Cs$_2$TlBr$_5$ in Pnma
functional: r2SCAN+rVV10
distance to the next valence band: 0.00 eV

NaMnIBr2 in P21/m
functional: r2SCAN+U+rVV10 shifted to the HSE06 gap
onset of direct absorption at 1 per μm: 4.56 eV
calculated onset above band gap: 0.72 eV
onset of direct absorption at 10 per μm: 5.03 eV
direct absorption at 589 nm: 0.00 per μm
efficiency of an ideal solar cell 0.5 μm thick by direct absorption: 0.0 %

Sr2IrAuAl4 in Amm2, #38
functional: DFT (r2SCAN)
volume: 22.7 Å³ per atom

KLiPuBr$_5$ in C2/c
functional: r2SCAN+rVV10
energy of formation: -1.86 eV per atom

Al$_2$SiO$_4$F$_2$ in Pnma
functional: r2SCAN shifted to the HSE06 gap
refractive index at 589 nm (along a): 1.58
refractive index at 589 nm (along b): 1.59
refractive index at 589 nm (along c): 1.58
experiment: refractive index 1.62 (topaz, at 589 nm, colorless gem)

CsRb$_2$NpF$_8$ in I$\bar{4}$m2
functional: r2SCAN shifted to the HSE06 gap
onset of direct absorption at 1 per μm: 5.27 eV
calculated onset above band gap: 1.89 eV
onset of direct absorption at 10 per μm: 5.35 eV
direct absorption at 589 nm: 0.00 per μm
efficiency of an ideal solar cell 0.5 μm thick by direct absorption: 0.1 %

YCo$_2$Si$_4$ in Pnma
functional: DFT (r2SCAN)
colour CIELAB (L*): 76
colour CIELAB (a*): -2
colour CIELAB (b*): 0.00
colour CIELAB (C*): 2

ZrPtAu in Cmcm
functional: DFT (r2SCAN)
bulk modulus: 181 GPa

C$_4$H$_{16}$Cl$_4$CuN$_6$ in C2/c
functional: r2SCAN+rVV10
electrons per atom (filled shells, H 1s): 0.5
band centre from the valence band top (filled shells, H 1s): -6.43 eV
electrons per atom (filled shells, Cl 3p): 5.6
band centre from the valence band top (filled shells, Cl 3p): -1.74 eV

MnCr$_4$Te$_8$ in R$\bar{3}$m
functional: r2SCAN+rVV10
states at the Fermi level: 0.32 per eV per atom

Zr$_4$C$_2$P in Cmcm
functional: DFT (r2SCAN)
plasma frequency: 2.84 eV
rms Fermi velocity: 4.00 ×10⁵ m/s
resistivity times mean free path: 25.8 ×10⁻¹⁶ Ω m²
lowest plasma frequency: 2.48 eV
highest plasma frequency: 3.29 eV
resistivity times mean free path along best axis: 20.1 ×10⁻¹⁶ Ω m²

C6H10EuN3O11P2 in C2/c
functional: r2SCAN+rVV10
electrons per atom (filled shells, H 1s): 0.6
band centre from the valence band top (filled shells, H 1s): -5.23 eV

CaIr$_6$In$_6$ in Immm
functional: DFT (r2SCAN)
interband ε2 (0.5 eV): 63
interband ε2 (0.75 eV): 49
interband ε2 (1 eV): 36
interband ε2 (1.25 eV): 23
interband ε2 (1.5 eV): 21
interband ε2 (2 eV): 18

ScSnF$_5$ in C2/c
functional: hybrid DFT (HSE06)
calculated band gap: 4.81 eV

CsLa(NH$_2$)$_4$ in Cc
functional: DFT (r2SCAN)
energy above hull: 0.0 meV/atom
cohesive energy: 3.61 eV/atom
density: 2.95 g/cm³

HoFe2Ge2 in I4/mmm
functional: DFT (r2SCAN)
volume: 16.5 Å³ per atom

BaSr$_3$Au$_4$ in Im$\bar{3}$m
functional: DFT (r2SCAN)
permittivity at 633 nm (ε1): -3.3
permittivity at 633 nm (ε2): 6.0

CsOsO$_3$N in Pnma
functional: DFT (r2SCAN)
elastic constant (C44): 0.5 GPa
elastic constant (C55): 8.0 GPa
elastic constant (C66): 10.8 GPa

LaMgPd$_2$Ge$_2$ in P$\bar{3}$m1
functional: DFT (r2SCAN)
interband ε2 (3 eV): 8.6
interband ε2 (5 eV): 7.6

Cu$_3$Ag$_2$Au$_3$ in Immm
functional: DFT (r2SCAN)
absorption of a small sphere in water (400 to 700 nm): 31 μm²/μm³
absorption of a small sphere in water (700 to 1350 nm): 1.2 μm²/μm³

Y$_3$Pd$_4$Sn in Pm
functional: DFT (r2SCAN)
volume: 21.1 Å³ per atom

Fe$_7$Al in Fm$\bar{3}$m
functional: DFT (r2SCAN)
log moment slope with log volume: 0.48
hydrostatic bulk modulus: 165 GPa

KSrAsCl6 in P312
functional: r2SCAN + SOC
valence spin splitting: 0.00 meV
conduction spin splitting: 180 meV

Pr6Fe13Zn in I4/mcm
functional: DFT (r2SCAN)
net moment without 4f moments: 0.00 μB per formula unit

Li$_6$Ir$_2$O$_7$ in P$\bar{1}$
functional: hybrid DFT (HSE06)
calculated least direct gap: 1.45 eV
calculated band gap with spin-orbit coupling: 1.23 eV
calculated least direct gap with spin-orbit coupling: 1.25 eV

SrRh$_4$B$_4$ in P4$_2$/n
functional: DFT (r2SCAN)
colour CIELAB (L*): 75
colour CIELAB (a*): 0.00
colour CIELAB (b*): 0.00
colour CIELAB (C*): 1

Na$_4$CrO$_4$ in P$\bar{1}$
functional: r2SCAN+U
electron density of states mass: 1.3 m_e
effective density of conduction states at 300 K: 3.8e+19 per cm³
distance to the next conduction band of its spin: 0.38 eV
distance to the conduction bottom of the other spin: 0.11 eV
hole mass: 7.5 m_e
hole density of states mass: 7.4 m_e

Li6TlNbO6 in R-3m
functional: r2SCAN shifted to the HSE06 gap
refractive index at long wavelengths: 2.10
electronic permittivity: 4.40
refractive index at 589 nm: 2.17
birefringence at long wavelengths: 0.063
birefringence at 589 nm: 0.074
Abbe number: 22

Rh$_2$NiGe in Fmmm
functional: DFT (r2SCAN)
resistivity times mean free path along worst axis: 14.8 ×10⁻¹⁶ Ω m²
spin polarisation of current: 30 %

GeNb$_3$O$_6$ in P6$_3$/mcm
functional: DFT (r2SCAN)
interband ε2 (3 eV): 9.0
interband ε2 (5 eV): 5.9

Ca4BiAsBr2 in P2/m, #10
functional: hybrid DFT (HSE06)
calculated band gap: 1.27 eV

C11H22INO2 in P21
functional: r2SCAN+rVV10
mean electron mass: 1.40 electron masses